According to HSE06, the (101) facet of ScTi$_{2}$Ga$_{4}$ [#139] (8.3 Å slab) has an electron work function of 4.54 eV.
At the WC level, the (010) facet of Hf$_{2}$S$_{3}$ [#12] (10.6 Å slab) shows an electron work function of 3.96 eV.
At the HSE06 level, the (110) surface of Ti3Sn [Cmcm] (15.0 Å film) shows an electron work function of 4.58 eV.
According to r2SCAN, the (110) facet of TaFeRhZn [#216] (10.6 Å slab) has an electron work function of 4.77 eV.
According to PBEsol, the Sb$_\text{Se}$ defect (site 1 of 5) in a sheet of ordered Hf$_{0.75}$Ti$_{0.25}$S$_{0.75}$Se$_{1.25}$ (1 out of 15) (remark: doubtful) has an electron work function of 5.35 eV.
According to WC, the (11$\bar{2}$0) facet of AlB$_{2}$ (aluminium diboride) [#191] (9.0 Å slab) has an electron work function of 4.84 eV.
According to r2SCAN, the (110) surface of YHfIr2 [P4/mmm] (4.5 Å film) has an electron work function of 3.67 eV.
At the rev-vdW-DF2 level, the (100) facet of TaPd$_{2}$ [#71] (4.3 Å slab) shows an electron work function of 4.68 eV.